Calculated properties

Y2ScZr3N6 (space group C2/m), neutral zirconium-on-yttrium antisite (Zr_Y), supercell of 36 atoms
functional: DFT (r2SCAN)
density of states within about 0.4 eV of the Fermi energy: 0.231 states/eV per atom

Sr2GaAl7 (space group P-4m2), Ge substituting for Ga, 1 in 4
functional: r²SCAN+SOC
density of states within about 0.4 eV of the Fermi energy: 0.238 states/eV per atom

Ba3Zn4Ge2 (space group C2/m), neutral boron interstitial (B_i), 27-atom supercell, referenced to the pure elements
functional: DFT (PBEsol)
formation enthalpy: 1.75 eV

AgSbS2 (space group P4mm), (100) surface, 11.0 Å film
functional: WC
remark: doubtful: it includes the strain energy of another functional's geometry
γ_surf: 0.20 J/m²

VCu2 (space group I4/mmm), (001) surface, 11.3 Å film
functional: AM05
density of states within about 0.2 eV of the Fermi energy: 1.057 states/eV per atom

Zr2Ti3C5(010) slab (space group Immm), thickness t = 8.9 Å
functional: hybrid DFT (HSE06)
work function φ: 4.17 eV

Ga5PAs2Sb2(010) slab (space group Cm), thickness t = 8.2 Å
functional: MACE-MPA-0 (machine-learned potential)
γ_surf: 0.48 J/m²

TaCu3 (space group P4/mmm), neutral copper vacancy defect (Vac_Cu) (13-fold site), copper-rich, 32 atoms/cell
functional: PET-OMAD-S (machine-learned potential)
formation enthalpy: 1.41 eV

TaFeB4 (space group P6/mmm)
functional: hybrid DFT (HSE06)
remark: doubtful: the cells may be in different spin or electronic states, so their differences needn't come from the stated change
density of states within about 0.2 eV of the Fermi energy: 0.232 states/eV per atom

InB2P2As (space group P3m1)
functional: SCAN+rVV10
remark: doubtful: it includes the strain energy of another functional's geometry
formation energy per atom: 0.06 eV/atom

In7NP6 (space group Cm), tin on the phosphorus site (Sn_P) (site 3 of 3), substitution level 1/12
functional: hybrid DFT (HSE06)
theoretical energy gap between occupied and unoccupied states: 0.000 eV

Mg9LaSc2 (space group C2/m), neutral Sc vacancy, 36-atom cell
functional: BEEF-vdW
density of states within about 0.4 eV of the Fermi energy: 0.876 states/eV per atom